Calculations on interstitial H in amorphous In-Ga-Zn oxide (In:Ga:Zn = 4:1:1) (174-atom sample no. 3) with r2SCAN + transition-state theory (remark: a learned potential made the glass; not checked against measurements) yield an isotope ratio of diffusion coefficients DH/DD at T = 100 °C of 1.3 and an isotope ratio of diffusion coefficients DH/DD at T = 200 °C of 1.3.

With r2SCAN + transition-state theory, we obtain for an H interstitial in amorphous In-Ga-Sn-Zn-O with atomic ratio In:Ga:Sn:Zn = 2:1:1:2 (sample #2, 145 atoms) (remark: a learned potential made the glass; not checked against measurements) an isotope ratio of diffusion coefficients DH/DD at T = 100 °C of 2.7, an isotope ratio of diffusion coefficients DH/DD at T = 200 °C of 2.2, an isotope ratio of diffusion coefficients DH/DD at T = 300 °C of 1.9 and an isotope ratio of diffusion coefficients DH/DD at T = 400 °C of 1.8.

Calculations on interstitial H in amorphous Ga-Zn oxide (Ga:Zn = 1:2) (156-atom sample no. 6) with r2SCAN + transition-state theory (remark: a learned potential made the glass; not checked against measurements) yield an isotope ratio of diffusion coefficients DH/DD at T = 100 °C of 2.7 and an isotope ratio of diffusion coefficients DH/DD at T = 400 °C of 1.7.

Calculations on H interstitial in amorphous Ga-Zn-O (Ga:Zn = 2:1) (sample #3, 168 atoms) with r2SCAN + transition-state theory (remark: a learned potential made the glass; not checked against measurements) yield an isotope ratio of diffusion coefficients DH/DD at T = 100 °C of 1.9.